crystal, system, theory, remark, Fermi energy relative to the Ge VBM at which charge states +1 and -1 are equally stable [eV]
interstitial hydrogen near the interface between Al₂O₃ and Ge(001), "4.6 Å into the amorphous Al2O3 from interface 1, the upper (001) face of Ge against Al2O3, bonded to 1 O at charge +1, bonded to 2 Al at charge -1", TASK, one site in one model; one charge is only metastable; includes a wider rearrangement of the stack; the same calculation in HSE06 missed its lab check, 1.77